Simulation summary

DFT-PBEsol run on anatase TiO2 with 1 La for Ti and 1 V for Ti in 16 formula units, lowest arrangement found, stress-free, space group P1, the ideal anatase cell's axes a ≤ b (remark: the same calculation in r2SCAN+rVV10 missed its lab check; the cell is polar, so this may be a frozen ferroelectric's response) finished: a-axis soft-mode frequency = 245 cm-1, soft-mode frequency (E ∥ b) = 258 cm-1, soft-mode wavenumber along c = 302 cm-1, soft-mode fraction of the ionic dielectric constant along a = 0.35, soft-mode fraction of the ionic dielectric tensor component ε_ion,bb = 0.20, relative contribution of the soft mode to the lattice dielectric constant along c = 0.16
rev-vdW-DF2 with HSE06 band edges run on alpha-MoO3 (Pnma), interstitial Ar, with the pure elements as reservoirs (remark: a lower state may be missing; not converged with the cell's size; not checked against measurements) finished: defect formation energy with E_F halfway between the VBM and CBM = 3.40 eV, most stable charge state with the Fermi level at midgap = 0.00 e
B3LYP-D4/C-PCM with no outer waters run on aqueous [Hf(C6H5O3)(OH)(H2O)4]²⁺ ion, pentagonal bipyramidal, singlet, ligand bound by 1 carbonyl O and 1 phenolic O; ligand, in any protonation state: maltolate finished: phenolic O–Hf bond distance = 2.109 angstrom, length of the Hf–O bond to the ligand's carbonyl group = 2.183 angstrom, d(Hf–OH) = 1.928 angstrom, r_min(Hf–O_water) = 2.250 angstrom, longest Hf–O(H2O) bond = 2.301 angstrom
r2SCAN on a learned potential's geometries run on an extra S atom in amorphous WN, mean over cells (remark: a learned potential made the glass; too high, as those sites weren't relaxed in DFT) finished: median of E_site − E_min over the other sites = 3.79 eV
rev-vdW-DF2 on r2SCAN+rVV10 geometries run on Y2O3 in non-crystalline form, reaction Y-O + HBr → Y-Br + H-O of one molecule with one Y-O bond, for a single typical 2.21 Å bond, target Y 6-fold coordinated by O, leaving O 4-fold by Y at 100°, 104° and 123° to the bond (remark: the same calculation in r2SCAN+rVV10 missed its lab check on reaction energies; a learned potential made the glass; other bonds change too; the search is unsure in glasses with a metal; the molecule falls apart with no barrier; the attacked bond doesn't fully break) finished: overall reaction energy from the free gas molecule and guest-free glass to the product (negative if downhill) = -0.03 eV
DFT-PBEsol run on α-cristobalite SiO2(101) with a single-silanol density of 4.9 nm⁻², band of the antisymmetric Si-O stretch of O bonded to two Si (one mode per cell) at the reacting site after the step Si-O-H* + HfCl4 → Si-O-HfCl3* + HCl (earlier: SiCl4 binds at O-H and loses Cl as HCl, then H2O replaces the grafted group's Cl with OH, releasing HCl (three times)), cell covering 1.6 square nanometres (remark: the product may have lower forms) finished: bond length averaged over the stretching bonds = 1.614 angstrom
BEEF-vdW on rev-vdW-DF2 geometries run on bare Pt(111) substrate, ordered monolayer of the amine C18H39N (R-NH2 → RNH2*, R = octadecyl) (remark: not checked against measurements; a small difference, which magnifies errors) finished: ΔE per added molecule (3.75 → 4.28 molecules/nm², ΔE < 0 favorable) = -1.3 eV, ΔE per added molecule (4.28 → 5.00 molecules/nm², ΔE < 0 favorable) = 0.7 eV
DFT (r2SCAN) run on am-Ga2O3, Ga atom (neighbours O at 1.93, 1.94, 1.95 and 2.09 Å; nearest metal Ga at 2.97 Å; 1.82 Å from the defect) with the most spin in its sphere at an O vacancy holding one H (charge 0; as H on metal; the missing O was bonded to 3 Ga; nearest metals Ga at 1.6 Å, Ga at 1.8 Å, Ga at 2.3 Å, Ga at 3.3 Å and Ga at 3.7 Å) (remark: not checked against measurements; a learned potential made the glass; this method's Ga and In couplings were 30 to 70% too small in two measured radicals; the isotropic part lacks core polarization; this form is never the stable one in HSE06) finished: isotropic hyperfine parameter for ⁶⁹Ga = 2925 MHz, ⁶⁹Ga hyperfine tensor principal component with the smallest absolute value = 2865 MHz, intermediate-magnitude principal component of the gallium-69 hyperfine interaction = 2867 MHz, principal ⁶⁹Ga hyperfine coupling constant of largest magnitude = 3044 MHz
DFT (r2SCAN) run on H interstitial close to the Si(111)/SiO2 interface, within amorphous SiO2, 3.4 Å off interface 1, attached to 1 O in charge state q = +1, to 1 Si in charge state q = -1 (remark: one site in one model; shallow levels aren't counted) finished: thermodynamically stable charge state across the entire band gap of Si = 1 e
PBEsol on r2SCAN geometries run on Nb2N (P-31m), dissolved Pt, rich limits set by the pure elements or spontaneous vacancies, ignoring other compounds (remark: not checked against measurements; a lower, disordered structure isn't counted; this route is in doubt) finished: equilibrium activation energy for diffusion by the interstitial mechanism, relative to its most stable site (Nb-rich limit) = 4.05 eV, equilibrium activation energy for diffusion by the interstitial mechanism, relative to its most stable site (N-rich limit) = 5.65 eV
binary-encounter-Bethe (BEB) theory on Hartree-Fock orbitals with an ωB97M-V threshold run on gaseous Si(iBu)Cl2, name: dichloro(isobutyl)silicon (remark: this method missed its lab check) finished: maximum total electron ionization cross section σ_max = 19.3 Å²
rev-vdW-DF2 run on saddle-point configuration for an inward Cl hop at the Si-terminated IrSi(011) surface, b < a < c convention, 1.3 Cl/nm², between the global surface minimum and the most stable site in the first 2.15 Å (remark: a whole plane shifted sideways, so it may depend on the slab's size; the saddle leads to a state with a displaced host atom) finished: maximum atomic displacement d_max in the host = 1.35 angstrom, host strain energy E_strain = 3.88 eV